First-principles data

[SevenNet-l3i5 (machine-learned potential)] PbK2F2Cl2 (I4/mmm, tetragonal): lowest optical phonon at the zone centre (negative if imaginary) = -66.87 cm⁻¹
[r2SCAN] AlLuK2O4 (P2/m, monoclinic): lowest optical phonon at the zone centre (negative if imaginary) = 75.48 cm⁻¹, mean electronic relative permittivity = 3.306, long-wavelength refractive index (mean over directions) = 1.818
[HSE06] D022 Ni3Nb, uniaxial [001] strain of +2%, laterally clamped: lowest optical phonon at the zone centre (negative if imaginary) = 171.3 cm⁻¹
[r2SCAN] AgSO4 (silver(II) sulfate) (P-1, triclinic), biaxially strained by -3% in the (010) plane: lowest optical phonon at the zone centre (negative if imaginary) = 68.48 cm⁻¹
[PET-MAD-S 1.6 (machine-learned potential)] Ba2N2Br (C2/c, monoclinic), ε_[100] = -1.6%, uniaxial: lowest optical phonon at the zone centre (negative if imaginary) = 65.73 cm⁻¹
[PET-OMat-S (machine-learned potential)] Mo3NbTa2C3 (P3m1, trigonal): lowest optical phonon at the zone centre (negative if imaginary) = 50.42 cm⁻¹
[PBEsol] NaInS2 (P3m1) (remark: doubtful): lowest optical phonon at the zone centre (negative if imaginary) = 98.62 cm⁻¹
[HSE06] AlNi6Zr (P4/mmm, tetragonal), external pressure of 16 GPa: lowest optical phonon at the zone centre (negative if imaginary) = 158.4 cm⁻¹
[PBEsol] GaNi2Ti2 (Cmmm, orthorhombic): lowest optical phonon at the zone centre (negative if imaginary) = 114.6 cm⁻¹
[PBEsol] Sn3Si4C3 (R3m, rhombohedral), (0001) plane strained biaxially by +3%, remaining dimensions unchanged: lowest optical phonon at the zone centre (negative if imaginary) = 40.22 cm⁻¹
[PBEsol] Hg7STe6 (R-3m): lowest optical phonon at the zone centre (negative if imaginary) = -62.31 cm⁻¹
[vdW-DF-cx] Sc2N (P-3m1, trigonal): lowest optical phonon at the zone centre (negative if imaginary) = 211.7 cm⁻¹